| Formula | Symmetry | Theory | Magnetic moment [μB/atom] |
|---|---|---|---|
| Cs2AgPdI5 | #38 | r²SCAN+rVV10 | 0.00 |
| chalcopyrite CuBS<sub>2</sub> | - | DFT (r2SCAN) | 0.00 |
| Rb3AuSn4 | Imm2 | r²SCAN+rVV10 | 0.00 |
| Pt<sub>2</sub>CuZn | P4/mmm | DFT (r2SCAN) | 0.00 |
| Sb2PoSe2 | R-3m | rev-vdW-DF2 | 0.00 |
| SrSiH<sub>6</sub> | R-3m | rev-vdW-DF2 | 0.00 |
| wurtzite InAs | - | hybrid DFT (HSE06) | 0.00 |
| Hf<sub>3</sub>Te<sub>2</sub> | I4/mmm | r²SCAN+rVV10 | 0.00 |
| Sc2MgTl | Fm-3m | DFT (PBEsol) | 0.00 |
| KPdH<sub>2</sub> | P4/mmm | DFT (r2SCAN) | 0.00 |
| Rh2ZnH2 | I4/mmm | DFT (r2SCAN) | 0.00 |
| Cs<sub>2</sub>HgPdI<sub>6</sub> | I4/mmm | r²SCAN+rVV10 | 0.00 |
| NaMgF<sub>3</sub> | Cmcm | DFT (r2SCAN) | 0.00 |
| Li6BaPd | Cm | DFT (r2SCAN) | 0.00 |
| 3R-ZnIn<sub>2</sub>S<sub>4</sub> | - | DFT (r2SCAN) | 0.00 |
| PdGeS | R3 | DFT (r2SCAN) | 0.00 |
| Li<sub>2</sub>PdPb | F-43m | DFT (r2SCAN) | 0.00 |
| LuAu<sub>2</sub>ScO<sub>4</sub> | P2/m | DFT (r2SCAN) | 0.00 |
| UWB4 | Cmmm | DFT (r2SCAN) | 0.00 |
| Pt<sub>5</sub>HgSi | P4/mmm | DFT (r2SCAN) | 0.00 |
| TlPbSe<sub>2</sub> | P4/mmm | DFT (PBEsol) | 0.00 |
| Cs3Li2GeAs3 | P-62m | r²SCAN+rVV10 | 0.00 |
| Ni<sub>2</sub>ZnGe<sub>2</sub> | P-3m1 | DFT (r2SCAN) | 0.00 |
| LiSbS2 | R-3 | DFT (r2SCAN) | 0.00 |
| Sr2CaCd3Sb4 | I-42d | DFT (r2SCAN) | 0.00 |
| Y<sub>2</sub>RuH<sub>2</sub> | I4/mmm | DFT (PBE) | 0.00 |
| SrAu<sub>3</sub>Be | P4mm | DFT (PBE) | 0.00 |
| LiSH | Cc | r²SCAN+rVV10 | 0.00 |
| GeH | P6<sub>3</sub>/mmc | HSE06+D3 | 0.00 |
| NbAlB2 | P-6m2 | DFT (r2SCAN) | 0.00 |
| K<sub>2</sub>PdH<sub>4</sub> | I4/mmm | rev-vdW-DF2 | 0.00 |
| HfMnAs | Pnma | DFT (r2SCAN) | 0.00 |